DFT results

Q: What does hybrid DFT (HSE06) give for a near-interface V_O at the 4H-SiC(1-100)/SiO2 interface (1.2 Å from interface 2 in a-SiO2, coordinated by 2 Si) (remark: one site in one model)?
A: The net spin magnetic moment in charge state +2 is 0.00 Bohr magnetons and the shortest distance between Si atoms on opposite sides of the vacancy, charge state +2 is 3.82 Å.